{"formula": "YNiAl5", "sg": "P4/mmm", "case": "Sc substituting for Y, 1 in 4", "xc": "r2SCAN+SOC", "substitution energy [eV]": -0.11}
{"formula": "CuRbFCl2", "sg": "I4/mcm", "case": "(100) surface, d_slab = 3.6 Å", "xc": "HSE12s", "remark": "doubtful: the k-mesh, or the interpolation on it, may be too coarse", "density of states within about 0.2 eV of the Fermi level [states/eV per atom]": 0.229}
{"formula": "Ta5Mo4Co", "sg": "P4/mmm", "case": "(110) surface, 4.5 Å film", "xc": "r²SCAN", "mean distance to the nearest neighbour [Å]": 2.558, "distance between the film's outermost nuclei [Å]": 2.126, "shortest distance between two atoms [Å]": 2.409}
{"formula": "Pt2Ti2S5O3", "sg": "Cm", "xc": "mBEEF", "density of states within about 0.4 eV of the Fermi level [states/eV per atom]": 0.141}
{"formula": "RbICl", "sg": "P-1", "case": "(100) surface, d_slab = 4.6 Å", "xc": "r²SCAN", "calculated smallest direct gap [eV]": 2.234}
{"formula": "RuTa4", "sg": "I4/m", "case": "(100) surface, d_slab = 10.8 Å", "xc": "r2SCAN+D3(BJ)", "surface energy [J/m²]": 3.41}
{"formula": "Ag3Rb2CsAs2", "sg": "R-3m", "xc": "HSE06", "shear modulus (Hill average) [GPa]": 9.52, "Young's modulus (Hill average) [GPa]": 24.80, "elastic constant C11 [GPa]": 31.39, "elastic constant C12 [GPa]": 9.15, "elastic constant C13 [GPa]": 17.77, "elastic constant C33 [GPa]": 43.96}
{"formula": "GaNi4Zr2Sb", "sg": "P-3m1", "case": "(10-10) surface, d_slab = 7.1 Å", "xc": "HSE06", "density of states within about 0.2 eV of the Fermi level [states/eV per atom]": 0.441}
{"formula": "Ti6ZnBi", "sg": "P-6m2", "case": "Pb substituting for Bi, 1 in 6", "xc": "PBEsol", "substitution energy [eV]": 0.18}
{"formula": "HfP2O6Cl2", "sg": "P-3m1", "xc": "rev-vdW-DF2", "remark": "doubtful", "electron effective mass [electron masses]": 1.09}
{"formula": "Ni9Hf2Mg", "sg": "C2/m", "case": "substitutional Fe impurity at the Ni site (Fe_Ni) (site 2 of 3), 1 of 27 replaced", "xc": "PBEsol", "substitution energy [eV]": 0.10}
{"formula": "In2Sn5", "sg": "Immm", "case": "(100) surface, 8.4 Å film", "xc": "GAM", "work function [eV]": 3.90}